1. L12 AuCu$_{3}$ (111) surface in #221: RPBE surface energy 0.93 J m⁻²
2. orthorhombic B$_{6}$Nb$_{3}$Ti$_{2}$ (010) surface in #65: the study of adsorption in HSE06 (starting from r2SCAN's structures) energy of hydrogen adsorption with the Heyd–Scuseria–Ernzerhof (HSE06) functional -1.15 eV
3. tetragonal F$_{4}$Zr (213) surface in #139: r2SCAN+rVV10 surface energy 0.30 J m⁻²
4. triclinic Hf$_{5}$NaTe$_{10}$ (01-1) surface in #2: r2SCAN+rVV10 workfunction 3.57 eV
5. tetragonal CaIrZn$_{3}$ (101) surface in #129, slab: large: RPBE adsorption energy of atomic chlorine at the GGA-RPBE level -1.95 eV, E$_{ads}$ of OH (RPBE) -1.22 eV, relative adsorption energy E$_{ad}$(Cl) − E$_{ad}$(OH) at the RPBE level -0.73 eV
6. monoclinic Ag$_{2}$MgSr$_{2}$ in #15: r2SCAN K$_{0}$ 33 GPa
7. O'3-MnNaO$_{2}$, point defect V$_\text{Mn}^{0}$: r2SCAN+U total magnetic moment change ΔM upon vacancy formation 3 μB
8. orthorhombic Li$_{5}$N$_{4}$Re in #59: r2SCAN interband spacing to the next-higher band at the electron band edge 0.38 eV, minimum splitting between the top two valence bands near the VBM 0.00 eV, lowest hole effective mass in any crystal direction 1.54 m_0, highest hole effective mass in any crystal direction 5.53 m_0, abs(E$_{v}$↑ − E$_{v}$↓) 0.00 eV, splitting between the top two valence bands at the VBM 0.18 eV
9. tetragonal Ba$_{3}$P$_{2}$ in #122: r2SCAN+rVV10 cell volume per atom 35.0 A^3/atom
10. Ti3ON in C2/m, (11-1) surface: r2SCAN surface energy 2.14 J m⁻²
11. monoclinic Ba$_{2}$F$_{4}$MoO$_{3}$ in #9: r2SCAN formation enthalpy -3.37 eV/atom
12. MgGeAs2 in I-42d: evGW0 calculated band gap E$_{g}$ 1.78 eV